With r2SCAN meta-GGA, we obtain for Sr8CuAu2 in C2/m an average Bader volume per Sr atom of 34.6 Å³, an average Bader volume per Cu atom of 63.5 Å³ and an average Bader volume per Au atom of 64.3 Å³.

With r2SCAN+rVV10, we obtain for UCr2Ba4S9 in No. 150 an average Bader volume per Ba atom of 25.9 Å³, an average Bader volume per Cr atom of 9.6 Å³, an average Bader volume per U atom of 21.4 Å³ and an average Bader volume per S atom of 27.8 Å³.

With r2SCAN meta-GGA, we obtain for strontium zirconate in No. 148 an average Bader volume per Sr atom of 17.0 Å³, an average Bader volume per Zr atom of 10.5 Å³ and an average Bader volume per O atom of 15.8 Å³.

With r2SCAN+rVV10, we obtain for C13H10ClNO in P21 an average Bader volume per C atom of 10.9 Å³, an average Bader volume per H atom of 6.3 Å³, an average Bader volume per O atom of 16.9 Å³, an average Bader volume per N atom of 14.1 Å³ and an average Bader volume per Cl atom of 31.6 Å³.